First-principles data

compound  space group  method  heat of formation [eV/atom]
Au2SbSi  R-3m  PET-OMAD-S (machine-learned potential)  0.01
HfPtAuCu  I-4m2  PET-MAD-S 1.6 (machine-learned potential)  -0.63